| compound | symmetry | method | ΔEf [eV/atom] |
|---|---|---|---|
| Al4PAsSb2 | Pmm2, no. 25 | PET-OMat-S (machine-learned potential) | -0.30 |